{"formula": "breakup of surface-bound HCOOH into adsorbed HCO and OH fragments on the (110) face of molybdenum already carrying 1.8 CH2CHCHCH2 per square nanometer", "case": "A = 1.12 nm²", "xc": "r²SCAN+rVV10//rev-vdW-DF2", "remark": "the same calculation in rev-vdW-DF2 missed its lab check on clean surfaces' barriers; the layer has a lower arrangement that the search missed; any barrier to entering the layer is left out", "transition-state energy referenced to the vapour-phase reactant [eV]": -1.64}
{"formula": "HCOOH(a) → HCOO(a) + H(a) on Rh(211) precovered with 1.7 hexafluoroacetylacetonato ligands/nm²", "case": "1.78 nm² cell, hfac: hexafluoroacetylacetonate", "xc": "r²SCAN+rVV10//rev-vdW-DF2", "remark": "the same calculation in rev-vdW-DF2 missed its lab check on clean surfaces' barriers; the layer has a lower arrangement that the search missed; the search may have missed a lower arrangement of the layer; any barrier to entering the layer is left out; the slab's lower magnetic state isn't used", "transition-state energy referenced to the vapour-phase reactant [eV]": -0.84}